First-principles data

Calculations on Sr2CuAsO6 (Fm-3m, No. 225) with SevenNet-0 (machine-learned potential) yield a B_0 of 119 GPa.

With PBEsol, we obtain for a nanosheet of stannous sulfate (SnSO4) (isotropic in-plane strain of -0.5%) an electron affinity χ of 3.6 eV.

Calculations on SnSi2Ge3 (I-4m2, No. 119) (+2% biaxial strain parallel to (001)) with PET-OMat-S (machine-learned potential) yield a volume of 25 Å³/atom.

Calculations on LiSrLaTi3O9 (P3m1, No. 156) with PBEsol (remark: doubtful: it includes the strain energy of another functional's geometry) yield a formation enthalpy of -3.3 eV per atom.

Calculations on Cd8SSe7 (Pm, No. 6) (strained +4.5% in shear between [100] and [001]) with Stillinger-Weber (force field) yield an E_strained − E_unstrained of 5.184 meV per atom and a shear stress σ_s of 1.343 GPa.

Calculations on CaTi2O5 (Pmmn, No. 59) with HSE06 yield a calculated bandgap energy of 4.7 eV.

With PBE, we obtain for Pd4GeSi3 (Pm, No. 6) a volume of 15 Å³/atom.

Calculations on MoTa2VO8 (Cm, No. 8) (+1% biaxial strain parallel to (001)) with rev-vdW-DF2 yield a magnetic moment per atom of 0.2 μB per atom.

Calculations on GaAlSb2 (P-4m2, No. 115) with PBE yield an a of 4.404 angstrom, a length of lattice vector c of 6.215 angstrom, a mass density of 4.687 g/cc, a ⟨d_NN⟩ of 2.695 angstrom, a shortest Ga nearest-neighbour distance of 2.694 angstrom and a longest Ga–neighbour distance in the first coordination sphere of 2.694 angstrom.

Calculations on TiOsP (P-62m) (-3% biaxial strain in the (10-10) plane, other dimensions held) with PBEsol yield an E_strained − E_unstrained of 51.27 meV per atom and a mean biaxial stress (tension positive) of -20.85 GPa.

Calculations on BaSrNb2O6 (P4/mmm, No. 123) with MACE-MPA-0 (machine-learned potential) (remark: without LO-TO splitting) yield a top zone-centre optical mode of 576 cm-1.

With LDA, we obtain for spinel zinc thioaluminate a lowest zone-centre optic mode frequency (negative when imaginary) of 116.0 cm-1.

Calculations on PbHfO3 (Pbam) (-0.5% uniaxial strain along [010]) with PBE yield an E_strained − E_unstrained of 0.264 meV per atom and a uniaxial stress (tension positive) of -1.039 GPa.

Calculations on Ge3Si3N8 (R-3m) (+1.5% biaxial strain in the (0001) plane) with PBE yield a strain perpendicular to the (0001) plane of -0.381 %.

Calculations on YAl4N5 (R-3m) with PBEsol yield an effective mass of electrons of 0.47 m0.

With r2SCAN, we obtain for Hf3Nb3C4 (P3m1, No. 156) (under 8 GPa) a DOS within ~0.2 eV of E_F of 0.540 states/eV per atom.